crystal, space group, method, result
Ta2FeNi, Amm2, DFT-r2SCAN, unscreened Drude ħω_p 2.33 eV; lowest principal unscreened plasma frequency 1.89 eV; energy of the lowest plasmon mode 18.93 eV; solar absorptivity of the opaque material 41 %; T_lum (film thickness 10 nm) 17 %; hyperbolic bandwidth 0.00 eV
Sc₂HfFe, Cmcm, DFT-r2SCAN, plasma frequency ωp 2.25 eV; root mean square (RMS) electron velocity on the Fermi surface 2.19 ×10⁵ m/s; interconnect figure of merit ρλ 23.1 ×10⁻¹⁶ Ω m²; minimum plasma energy ħω_p 1.70 eV; max. plasma freq. 2.89 eV; ρλ product along the best axis 14.8 ×10⁻¹⁶ Ω m²